Simulation summary

[CCSD(T)//ωB97X-D3(BJ)] fragmentation of an isolated Zn(SiCl3)Cl molecule into ZnCl⁻ and SiCl3 upon electron attachment (remark: not checked against measurements): Eth (thermochemical, 0 K) = 1.02 eV
[CCSD(T)//ωB97X-D3(BJ)] gas-phase dissociative electron attachment e⁻ + Si(CH2tBu)Cl3 → SiCl3 + CH2tBu⁻ (remark: not checked against measurements): Eth (thermochemical, 0 K) = 3.75 eV
[PBE0-D3(BJ)//ωB97X-D3(BJ)] the gas-phase ion-pair formation e⁻ + WO2(NEt2)2 → WO2(NEt2)⁻ + NEt2⁺ (rearranged) + e⁻ (remark: not checked against measurements): Eth (thermochemical, 0 K) = 7.37 eV
[PBE0-D3(BJ)//ωB97X-D3(BJ)] the gas-phase dissociative electron attachment e⁻ + V(NtBu)Cl3 → VCl3 + NtBu⁻ (remark: not checked against measurements; the double hybrid and the other functionals disagree): Eth (thermochemical, 0 K) = 3.42 eV
[CCSD(T)//ωB97X-D3(BJ)] the gas-phase dissociative ionization e⁻ + LaCl3(CO) → LaCl3 + CO⁺ + 2 e⁻ (remark: not checked against measurements): Eth (thermochemical, 0 K) = 14.47 eV
[CCSD(T)//ωB97X-D3(BJ)] gas-phase dissociative electron attachment e⁻ + AcOnBu → CH3CH2CH2CHOC(O)CH3 + H⁻, parent molecule: butyl acetate (remark: not checked against measurements): Eth (thermochemical, 0 K) = 3.45 eV
[B2GP-PLYP-D3(BJ)//ωB97X-D3(BJ)] gas-phase dissociative electron attachment e⁻ + Pt(OH)(hfac) → Pt(hfac)⁻ + OH, hfac: hexafluoroacetylacetonato (remark: not checked against measurements; a ground state's spin is unsure): Eth (thermochemical, 0 K) = 1.38 eV
[B2GP-PLYP-D3(BJ)//ωB97X-D3(BJ)] gas-phase dissociative ionization e⁻ + Y(allyl)3 → Y(allyl)2 + allyl⁺ + 2 e⁻ (remark: not checked against measurements): Eth (thermochemical, 0 K) = 11.23 eV